First-principles data

polar orthorhombic (Pca21) ZrO2 with Ce on 6.25% of the cation sites, (111) film at +2% biaxial strain, one quasi-random Zr30Ce2O64 cell / r²SCAN+rVV10 / ρ: 5.960 g cm⁻³ / effective polar phonon frequency ω_eff: 275 cm^-1
the reaction SiIN(CH3)2* → N(CH3)2* + SiI* on Si-terminated tetragonal MoSi2(112) / harmonic transition-state theory on r²SCAN+rVV10//rev-vdW-DF2 (remark: the same calculation in rev-vdW-DF2 missed its lab check on barriers) / log10(k_f/s⁻¹) at 200 °C: 11.1 / log10(k_f/s⁻¹) at 300 °C: 11.4 / log10(k_f/s⁻¹) at 400 °C: 11.7
Sb substituting for Si at the coincidence interface of C54 TiSi2(001) with Si-terminated 3C-SiC(111), one solute per 0.59 nm² of interface, 3:7 surface-cell match, rotation angle 10.7°, SiC under 1.6% and 1% in-plane strain, a shortest, c longest / RPBE (remark: the same calculation in r2SCAN missed its lab check; an idealized interface, with no sites tried inside the SiC) / effect of solute on work of separation, per solute atom, Rice-Wang (positive = cohesion-enhancing, negative = embrittling), TiSi2-side fracture surface carrying the solute: -1.34 eV
Cu2O(100) with 5.6 bridging OH per nm² (a model of copper's native oxide), reaction Mo(MeCp)(CO)2(NO) → Mo(MeCp)(CO)(NO)* + CO (Mo(MeCp)(CO)2(NO) = dicarbonyl(methylcyclopentadienyl)(nitrosyl)molybdenum), 1.43 nm² cell / optB88-vdW//r²SCAN+rVV10 (remark: r2SCAN+rVV10 missed its lab check on barriers) / activation barrier relative to the adsorbed state: 1.51 eV / transition-state energy relative to the separated reactants: 0.57 eV
gaseous RhI2, name: rhodium diiodide / ωB97M-V without VV10//ωB97X-D3(BJ) (remark: not checked against measurements; a ground state's spin is unsure) / orientationally averaged static electronic polarizability: 18.9 Å^3
W(110) (clean surface), reaction Ta(NMe2)5 → Ta(NMe2)4* + NMe2* (Ta(NMe2)5 = pentakis(dimethylamido)tantalum) at a full inhibitor layer of aniline (bound by aniline → C6H6N* + ½ H2; 2.0 per nm²), less one molecule per cell,, lateral cell area: 1.48 nm² / optB88-vdW//r²SCAN+rVV10 (remark: not checked against measurements; a lower path may exist) / transition-state energy relative to the separated reactants: -0.36 eV / activation barrier relative to the adsorbed state: 0.96 eV / E_TS(inhibited) − E_TS(uninhibited), each at its best site: 1.58 eV
pair of neutral Rb and Tl atoms in vacuum, lowest electronic state found, relative to the separated-atom limit / scalar-relativistic PBE0 (remark: not checked against measurements; lacks spin-orbit coupling, which matters here) / pair interaction energy at an interatomic distance of 1.8 Å: 13.66 eV / pair interaction energy at an interatomic distance of 2 Å: 7.022 eV / pair interaction energy at an interatomic distance of 2.2 Å: 3.553 eV / pair interaction energy at an interatomic distance of 2.4 Å: 1.710 eV / pair interaction energy at an interatomic distance of 2.6 Å: 0.748 eV / pair interaction energy at an interatomic distance of 2.8 Å: 0.264 eV
(CH3)3CNH* on Si-terminated t-WSi2(112) / RPBE//rev-vdW-DF2 (remark: the same calculation in rev-vdW-DF2 missed its lab check) / formation energy referenced to gas-phase CH4, NH3 and H2: 2.79 eV
Mo(110) (clean surface), reaction Ru(EtCp)2 → C14H17Ru* + H* (by C-H scission; Ru(EtCp)2 = bis(ethylcyclopentadienyl)ruthenium) at a full inhibitor layer of trimethoxy(propyl)silane (bound by Si(nPr)(OMe)3 → SiC5H13O2* + CH2O* + ½ H2; 2.0 per nm²), 1.54 nm² surface unit cell, gas-phase pressure of 10 Pa / transition-state theory on r²SCAN+rVV10 (remark: not checked against measurements; an unconfirmed saddle; with estimated vibrations) / E_a(from adsorbed state, 250 °C) in the Arrhenius rate law: 0.71 eV / log10 of the forward prefactor in s⁻¹ at 250 °C, with the adsorbed state as the initial state: 12.9 / base-10 logarithm of the unimolecular rate constant from the adsorbed state in s⁻¹ at 250 °C: 6.1 / log10 of the reverse rate constant in s⁻¹ at 250 °C: 4.9 / log10 γ (γ = reaction probability per collision) at 250 °C: -5.7
C1 Si1 (space group P63mc, hexagonal), substitutional B on the Si site at the C core of the basal 30° Shockley partial dislocation, 4H polytype, Burgers vector 1/3⟨1-100⟩, line along ⟨11-20⟩, glide plane (0001), core structure: glide set, with its core atoms paired along the line, one defect per 12.3 Å of line / r2SCAN / B nearest-neighbour distance at the dislocation core (q = -1): 1.67 angstrom / net atomic charge of B at the dislocation core from Löwdin population analysis, charge state -1: 0.10 e / core-centre distance of the minimum-energy site, charge -1: 2.3 angstrom / percentage excess in Voronoi volume, in the pristine core, at its preferred site in charge state -1: -1.3 %
clean In2O3(111) slab with the bixbyite structure, reaction In(SCH3)3* + 3 H* (on O) → In vacancy holding 3 H + In(SCH3)3(g) at a top In atom (originally bonded to 5 O), lateral cell area of 1.78 nm² / rev-vdW-DF2//r²SCAN+rVV10 (remark: not checked against measurements; a state may be metastable) / desorption energy (E_des) of the etch product: 2.84 eV
ceria (CeO2) (space group Fm-3m), interstitial Ti / r²SCAN with HSE06 band edges (remark: a lower state may be missing; less sure for a partly filled d or f shell; r2SCAN misplaces the host's 4f levels; the host's gap may be too narrow) / ε(4+/2+) − E_v: 2.08 eV / E_c − ε(4+/2+): 1.54 eV
Ga1 In1 O4 Zn1 (space group R3m, rhombohedral), nitrogen substituting for oxygen (NO), ordered structural model, O site with 3 Ga and 1 Zn nearest neighbors, q = -1 / HSE06 (remark: its small supercell probably lowers the symmetry) / on-site force constant of N along the softest direction: 7.2 eV/Å² / middle eigenvalue of the on-site force-constant matrix of N: 27.5 eV/Å² / largest eigenvalue of the on-site force-constant matrix of N: 27.6 eV/Å²
the gas-phase dissociative electron attachment e⁻ + WOF4(OMe2) → WOF3(OMe2)⁻ (as loosely held pieces) + F / PBE0-D3(BJ)//ωB97X-D3(BJ) (remark: not checked against measurements; a ground state's spin is unsure) / thermochemical threshold at 0 K: 3.57 eV
CNH2* dissociation into NH2* and C* on the Al-terminated Al3Ta(110) surface / optB88-vdW//rev-vdW-DF2 (remark: the same calculation in rev-vdW-DF2 missed its lab check) / E_a from the adsorbed reactant: 0.71 eV
B2 RuAl, monocrystalline with (001) top facet, current flow in the plane of that facet and normal to [100], zero surface specularity / r²SCAN + a Boltzmann size-effect model (remark: not checked against measurements; its bulk resistivity comes from a calculation that missed its lab check) / 295 K resistivity of a 5 nm-thick film: 10.3 μΩ-cm / 295 K resistivity of a 10 nm-thick film: 8.54 μΩ-cm / 295 K resistivity of a 20 nm-thick film: 7.58 μΩ-cm
acetylacetone (enol) adsorbed on Ge(100)-(2×1), with one H on each dimer atom, coverage 0.78 per nm², intact / r²SCAN+rVV10 (remark: not checked against measurements) / adsorption energy (negative if bound): -0.46 eV
gaseous methoxo(methyl)bis(methylcyclopentadienyl)zirconium (Zr(MeCp)2Me(OMe)), C atom (bonded to 3 H and Zr), isolated, in vacuum / r²SCAN+rVV10 / bond length d(C-H): 1.09 angstrom / bond length d(C-Zr): 2.29 angstrom
gaseous TiCl(OMe)3, name: chlorotrimethoxotitanium / PBE0-D3(BJ)//ωB97X-D3(BJ) (remark: not checked against measurements) / ionization energy without geometry relaxation: 9.85 eV / IP_ad: 9.22 eV / adiabatic electron affinity: 0.90 eV / vertical detachment energy (VDE) of the anion: 1.67 eV
CH3CH(CH2)CH3(a) → CH3CH(CH)CH3(a) + H(a) on CoAl(110)-Al/Co / optB88-vdW//rev-vdW-DF2 (remark: the same calculation in rev-vdW-DF2 missed its lab check) / E_a from the adsorbed reactant: 0.29 eV
Si32C16O48H32 model of organosilicate glass (SiCOH) in which one bridge in four is CH2, reaction Si-C + H2 → Si-H + H-C of one molecule with one Si-C bond, post-reaction structure, single representative site, starting from Si-C length 1.88 Å, attacked Si coordination 2 O + 2 C, leaving C coordination 2 H + 2 Si, angles at C of 107, 108 and 118 deg to the bond / r²SCAN+rVV10 (remark: the glass is a bond-switching model) / net atomic charge on the attacked Si (Bader): 3.01 e / q_Bader(leaving C): -0.76 e / Bader charge of the molecule's attacking hydrogen: -0.67 e / Bader charge q(H) of the transferred atom: 0.01 e
interstitial B at the coincidence interface of Al3Sc(111) with O-terminated α-quartz SiO2(0001), one impurity atom per 0.87 nm², near-coincidence match of 3:4 surface cells, in-plane rotation 30°, misfit accommodated by straining SiO2 1.7% and 1.7% / r2SCAN (remark: not checked against measurements; an idealized interface, with no sites tried inside the SiO2; the partner has distorted; a lower structure may exist) / E_seg at the most stable site, relative to a bulk Al3Sc interstitial site (negative = bound): -1.91 eV
bare Co(0001), reaction [C4H9S]* + Hf(NMe2)4 → NMe2* + [C4H9S]Hf(NMe2)3 (Hf(NMe2)4 = tetrakis(dimethylamido)hafnium) at a full inhibitor layer of butanethiol (bound by BuSH → C4H9S* + ½ H2; 6.1 per nm²), 1.47 nm² cell / optB88-vdW//r²SCAN+rVV10 (remark: not checked against measurements; a surface atom is drawn up, over an unknown barrier; an inhibitor lifts off the surface, over an unknown barrier; from a constrained structure, not a true saddle) / transition-state energy relative to the separated reactants: 3.69 eV / activation barrier relative to the adsorbed state: 4.39 eV
Ti2AlC (space group P63/mmc), interstitial H, another low site, H next to 3 Ti and 3 Al and 1 C, 2.07 Å from the nearest ideal Ti site / r2SCAN (remark: not checked against measurements) / ΔE without ZPE vs. the lowest-energy r2SCAN site (H next to 1 Al and 3 Ti): 0.18 eV
O1 Zn1, pair made of an oxygen-site vacancy and copper substituting for zinc (VO–CuZn), charge +2, spin 1/2, about Cs symmetry, nucleus: Zn with 4 O at 1.95 to 1.97 Å, 3.33 Å from the atom with the most spin, mean of 2 alike / DD-PBE0 on HSE06 geometries (remark: the isotropic part lacks core polarization) / a_iso(⁶⁷Zn): -1.45 MHz / ⁶⁷Zn anisotropic hyperfine constant b (A∥ = a + 2b): 0.26 MHz
GaF3 in the amorphous phase, reaction GaCl3* → Ga vacancy + GaCl3(g) at a top Ga atom (originally bonded to 5 F), lateral cell area of 1.39 nm² / rev-vdW-DF2//r²SCAN+rVV10 (remark: not checked against measurements; one site of one small amorphous model) / desorption energy (E_des) of the etch product: 1.80 eV
pair of neutral Cr and Ga atoms in vacuum, lowest state found, head-on (180° c.m. scattering), c.m. energies / scalar-relativistic MP2 (remark: not checked against measurements) / minimum interatomic separation R_min in a collision at 1 eV: 1.961 angstrom / minimum interatomic separation R_min in a collision at 3 eV: 1.799 angstrom / minimum interatomic separation R_min in a collision at 10 eV: 1.535 angstrom / minimum interatomic separation R_min in a collision at 100 eV: 0.986 angstrom / minimum interatomic separation R_min in a collision at 300 eV: 0.749 angstrom / minimum interatomic separation R_min in a collision at 1000 eV: 0.530 angstrom
amorphous indium-gallium oxide (1:1 In:Ga), O atom (of a hydroxyl; neighbours In at 2.18 Å (which has 6 O), In at 2.22 Å (6 O), In at 2.38 Å (7 O); H at 0.980 Å; 0.98 Å from the defect) at interstitial H (charge +1; as a hydroxyl; nearest metals In at 2.6 Å, In at 2.7 Å, In at 2.7 Å, In at 3.0 Å and Ga at 3.0 Å) / r2SCAN (remark: such values missed their lab check; a learned potential made the glass; includes a lasting rearrangement of the glass) / electric quadrupole coupling constant C_Q of the O-17 nucleus: -5.42 MHz / asymmetry η_Q of the quadrupole coupling tensor: 0.25
interstitial H at the coincidence interface of B20 CoSi(001) with O-terminated α-quartz SiO2(0001), most stable interstitial site, one solute atom per 1.54 nm², matched at 8:7 surface cells, rotated by 0°, SiO2 strained by 2.9% and 1.8% / r2SCAN (remark: not checked against measurements; an idealized interface, with no sites tried inside the SiO2; the partner has distorted; the host has moments that may be an artifact; the interface was relaxed in a higher electronic state) / segregation energy relative to an interstitial site in bulk CoSi (negative = favourable): -1.26 eV
amorphous gallium-zinc oxide (1:1 Ga:Zn), O atom (bonded to 1 Ga and 3 Zn at 1.95 to 2.15 Å), defect-free, melt-quenched sample 1 / r²SCAN with semicore states (remark: such values missed their lab check; a learned potential made the glass) / electric quadrupole coupling constant C_Q of the O-17 nucleus: -1.93 MHz
gas-phase dissociation PCl2(OiPr) → PCl(OiPr) + Cl / ωB97M-V//ωB97X-D3(BJ) (remark: not checked against measurements) / BDE at 0 K: 3.64 eV
wurtzite GaN with Mg on 8.33% of the cation sites and Hf on 8.33% of the cation sites, stress-free, one quasi-random Ga40Mg4Hf4N48 cell, lowest unconstrained path found for polarization reversal in 48 formula units / r²SCAN+rVV10 / volume per cation site (TS): 23.96 Å^3 / c/a ratio at the transition state: 1.623 / calculated bandgap energy (at the transition state): 2.06 eV